DFT results

Q: What does HSE06 give for GaSb [R-3m] (remark: doubtful: it includes the strain energy of another functional's geometry)?
A: The energy of formation is -0.16 eV/atom.
As measured, GaSb (zincblende, F-43m) has a formation enthalpy of -44 kJ/mol (298 K).

Q: What does PBEsol give for ordered InP₀.₈Sb₀.₂ [R3m, No. 160]?
A: The lowest optical phonon at the zone centre (negative if imaginary) is 28.18 cm⁻¹ and the lattice thermal conductivity across the c axis at 300 K is 13.89 W/(m K).

Task: estimate the MACE-MPA-0 (machine-learned potential) result for LaFeNiSi₂ [I4̄m2, No. 119].
Answer: volume 16.3 Å³/atom

Q: What does r2SCAN+SOC give for PtNi₂Ga [P4/mmm, No. 123]?
A: The net moment is 0.24 μB/atom.

Task: estimate the r2SCAN result for In₂Al₅As₅Sb₂ [R3m, No. 160].
Answer: mean electron mass 0.09 m_e

Task: estimate the r2SCAN+D3(BJ)-ATM result for HgMg₃Se₃Te [P3m1, No. 156] (-2.4% (112̄0) biaxial strain).
Answer: volume 27.6 Å³/atom

Q: What does PET-MAD-S 1.6 (machine-learned potential) give for Mo₄C₃ [Cmmm, No. 65]?
A: The shear modulus (Hill average) is 150.2 GPa, the Young's modulus (Hill average) is 386.9 GPa, the Poisson's ratio (Hill average) is 0.288, the longitudinal speed of sound in a polycrystal is 7.494 km/s, the transverse speed of sound in a polycrystal is 4.090 km/s and the elastic Debye temperature is 609.0 K.

Q: What does TM give for Zr2Co2Ag [Immm] (+0.75% biaxial strain in the (001) plane)?
A: The density of states within about 0.2 eV of the Fermi level is 0.687 states/eV per atom, the spin polarisation near the Fermi level is 5.62 % and the largest spin moment on one atom is 0.621 μB.

Q: What does GW (G0W0@HSE06) give for KMgRhCl6 [P312] (on the lattice of RbMgRhCl6)?
A: The calculated band gap is 5.04 eV.

Q: What does PBEsol+SOC give for La₃Sb₂Te [P3̄m1, No. 164]?
A: The density of states within about 0.2 eV of the Fermi level is 0.370 states/eV per atom.

Q: What does PET-MAD-S 1.6 (machine-learned potential) give for Ta2WMo3 [Amm2]?
A: The volume is 16.4 Å³/atom.

Task: estimate the SevenNet-0 (machine-learned potential) result for ScSn₃C₃N [Pm, No. 6].
Answer: lowest optical phonon at the zone centre (negative if imaginary) 91.77 cm⁻¹

Task: estimate the HSE06 result for In (indium metal) [I4/mmm, No. 139].
Answer: density of states within about 0.2 eV of the Fermi level 0.372 states/eV per atom and mean Fermi velocity 17.97 10⁵ m/s

Q: What does r2SCAN give for Ac₂Lu₂Te₃S₃ [Cm, No. 8]?
A: The hole mass (harmonic mean over directions) is 0.517 m_e and the energy of mixing from AcLuS3 and AcLuTe3 in the Cmcm structure is 46.43 meV/atom.

Q: What does HSE06 give for In4LaY [F-43m]?
A: The volume is 26.3 Å³/atom.

Task: estimate the HSEsol result for TaW [Cmme, No. 67].
Answer: calculated band gap 0.00 eV